{"formula": "Mg2YGa4", "sg": "C2/c", "case": "(001) slab, 5.7 Å thick layer", "xc": "HSE", "density of electronic states g(E) within roughly 0.2 eV on either side of the Fermi level [states/eV per atom]": 0.292}
{"formula": "Sc3NiCu2", "sg": "Cmmm", "case": "(010) surface, 13.4 Å film", "xc": "GGA-PBEsol", "density of electronic states g(E) within roughly 0.2 eV on either side of the Fermi level [states/eV per atom]": 0.845}
{"formula": "Au2Ag3Cu2", "sg": "Cmmm", "case": "(100) slab, 10.2 Å thick layer", "xc": "HSE", "density of electronic states g(E) within roughly 0.2 eV on either side of the Fermi level [states/eV per atom]": 0.236}
{"formula": "SmCo2B2", "sg": "I4/mmm", "xc": "mBEEF", "density of electronic states g(E) within roughly 0.2 eV on either side of the Fermi level [states/eV per atom]": 0.757, "spin polarisation in the vicinity of the Fermi level [%]": 53.60, "largest local magnetic moment (spin contribution) [Bohr magnetons]": 5.397}
{"formula": "Mg3Y3IrPt2", "sg": "P-62m", "xc": "HISS", "density of electronic states g(E) within roughly 0.2 eV on either side of the Fermi level [states/eV per atom]": 0.528}
{"formula": "HfZrO", "sg": "P3m1", "case": "(11-20) slab, 4.8 Å thick layer", "xc": "vdW-DF2", "density of electronic states g(E) within roughly 0.2 eV on either side of the Fermi level [states/eV per atom]": 0.777}
{"formula": "Zr5Ru4Cu", "sg": "P4/mmm", "case": "(110) slab, 9.1 Å thick layer", "xc": "GGA-PBEsol", "density of electronic states g(E) within roughly 0.2 eV on either side of the Fermi level [states/eV per atom]": 0.811}
{"formula": "RuFeAl2", "sg": "Fm-3m", "case": "(110) surface, 4.1 Å film", "xc": "GGA-PBEsol", "density of electronic states g(E) within roughly 0.2 eV on either side of the Fermi level [states/eV per atom]": 1.147, "spin polarisation in the vicinity of the Fermi level [%]": -55.02, "largest local magnetic moment (spin contribution) [Bohr magnetons]": 2.404}
{"formula": "HfTi2O", "sg": "Cmmm", "case": "(100) surface, 6.9 Å film", "xc": "r2SCAN+D3(BJ)", "density of electronic states g(E) within roughly 0.2 eV on either side of the Fermi level [states/eV per atom]": 0.999}
{"formula": "YNi2Sb2", "sg": "P4/nmm", "case": "(100) slab, 8.7 Å thick layer", "xc": "OFR2", "density of electronic states g(E) within roughly 0.2 eV on either side of the Fermi level [states/eV per atom]": 0.586}
{"formula": "MgMnPd6", "sg": "I4mm", "xc": "AM05", "density of electronic states g(E) within roughly 0.2 eV on either side of the Fermi level [states/eV per atom]": 0.947, "spin polarisation in the vicinity of the Fermi level [%]": 2.98, "largest local magnetic moment (spin contribution) [Bohr magnetons]": 3.785}
{"formula": "NiCuAl2", "sg": "Fm-3m", "xc": "GGA-PBEsol", "density of electronic states g(E) within roughly 0.2 eV on either side of the Fermi level [states/eV per atom]": 0.229, "⟨v_F⟩ [10⁵ m/s]": 10.20, "isotropic shear modulus μ (Hill approximation) [GPa]": 66.53, "Young's modulus (Voigt–Reuss–Hill average) [GPa]": 174.6, "C11 [GPa]": 192.0, "C12 [GPa]": 136.1}
{"formula": "HfNiGe", "sg": "Pnma", "case": "(010) slab, 7.7 Å thick layer", "xc": "DFT-LDA", "density of electronic states g(E) within roughly 0.2 eV on either side of the Fermi level [states/eV per atom]": 0.846}
{"formula": "RuS (ruthenium monosulfide)", "sg": "P4/nmm", "case": "2D sheet, 1 monolayer", "xc": "r2SCAN+rVV10+SOC", "density of electronic states g(E) within roughly 0.2 eV on either side of the Fermi level [states/eV per atom]": 0.267}
{"formula": "Bi3Se4", "sg": "R-3m", "case": "2D sheet, 1 monolayer", "xc": "r2SCAN+rVV10", "density of electronic states g(E) within roughly 0.2 eV on either side of the Fermi level [states/eV per atom]": 0.332}
{"formula": "Ni4CuAl3", "sg": "P4/mmm", "case": "(110) slab, 8.1 Å thick layer", "xc": "HSE", "density of electronic states g(E) within roughly 0.2 eV on either side of the Fermi level [states/eV per atom]": 0.395}